Computed values

| formula | space group | method | remark | result |
|---|---|---|---|---|
| Zr₂AlO | P6₃/mmc | r2SCAN meta-GGA | - | D(E) averaged from about 0.2 eV below to about 0.2 eV above E_F 0.568 states/eV per atom |
| Mg₂Sc₂N₂SO | I4/mmm | DFT-LDA | - | ΔH_f -1.99 eV/atom |
| ordered SrAl₀.₅In₁.₅ | Cm | MACE-MPA-0 (machine-learned potential) | - | softest optical mode frequency at q = 0 (negative if unstable) 55.72 1/cm |
| CuZnIn₂ | P6₃/mmc | DFT (PBEsol) | - | ΔH_f 0.09 eV/atom |
| TiZnIn₂ | P4/mmm | RPA@r2SCAN | - | ΔH_f -0.15 eV/atom |
| LaAlTe₂ | Pm | DFT (PBEsol) | - | K_0 55 GPa |
| Ti4GaPb | P-6m2 | DFT (PBEsol) | - | D(E) averaged from about 0.2 eV below to about 0.2 eV above E_F 1.045 states/eV per atom; Hill shear modulus 59.46 GPa; E_VRH 153.6 GPa; C11 211.4 GPa; C12 112.9 GPa; C13 55.53 GPa |
| NbIrTiAl | F4̄3m | DFT-LDA | not the ground state | magnetization M 0.30 μ_B/atom |